Computed values

PbTeS4 [P2/m]; r2SCAN+D3(BJ); D(E) averaged from about 0.2 eV below to about 0.2 eV above E$_F$ 0.226 states/eV per atom; Voigt–Reuss–Hill shear modulus 14.29 GPa; modulus of elasticity (Hill average) 37.32 GPa; ν$_H$ 0.306
tetragonal CoPt$_5$Cu$_4$ [#123]; GGA-PBEsol; D(E) averaged from about 0.2 eV below to about 0.2 eV above E$_F$ 0.890 states/eV per atom; degree of spin polarisation around E$_F$ -19.30 %; Voigt–Reuss–Hill shear modulus 82.91 GPa; modulus of elasticity (Hill average) 222.2 GPa; elastic stiffness c11 380.1 GPa; elastic stiffness c12 140.1 GPa
tetragonal NbCo$_2$Pt [#123], on the lattice of VCo2Pt; r²SCAN; D(E) averaged from about 0.2 eV below to about 0.2 eV above E$_F$ 0.298 states/eV per atom; average band velocity magnitude at E$_F$ 3.982 10⁵ m/s; degree of spin polarisation around E$_F$ -57.37 %; Voigt–Reuss–Hill shear modulus 168.5 GPa; modulus of elasticity (Hill average) 430.5 GPa; elastic stiffness c11 521.0 GPa
rhombohedral AuSbSn [#166]; r²SCAN (remark: doubtful: it relaxed to a cell whose proportions differ from the given one's by over 8%); D(E) averaged from about 0.2 eV below to about 0.2 eV above E$_F$ 0.399 states/eV per atom
orthorhombic Ta$_4$Mo$_3$Ir [#47]; OFR2; D(E) averaged from about 0.2 eV below to about 0.2 eV above E$_F$ 0.554 states/eV per atom
monoclinic Co$_2$Nb$_3$Ge$_4$ [#12], on the lattice of Co2Hf3Ge4; GGA-PBEsol; D(E) averaged from about 0.2 eV below to about 0.2 eV above E$_F$ 0.670 states/eV per atom; degree of spin polarisation around E$_F$ -11.93 %; highest spin moment of any atom 0.462 μ_B
rhombohedral MgLuPd$_4$In$_2$ [#166], -0.75% uniaxial strain along [0001]; r²SCAN; D(E) averaged from about 0.2 eV below to about 0.2 eV above E$_F$ 0.347 states/eV per atom; strain energy 0.441 meV/atom; uniaxial normal stress (compression negative) -1.242 GPa
hexagonal Nb$_2$AuC [#194], +3% biaxial strain in the (11-20) plane, other dimensions held; vdW-DF2; D(E) averaged from about 0.2 eV below to about 0.2 eV above E$_F$ 0.590 states/eV per atom